AlLuTa2O8 (aluminum lutetium tantalum oxide) (space group P2) / r2SCAN meta-GGA / mean distance from the Al site to its 8 nearest neighbours: 2.272 Å
LaAlNb2O8 (lanthanum aluminum niobium oxide) (space group C2) / DFT (PBE) / mean distance from the Al site to its 8 nearest neighbours: 2.329 Å
IrPt3Al4 intermetallic (space group Pm) / DFT (PBEsol) / mean distance from the Al site to its 8 nearest neighbours: 2.684 Å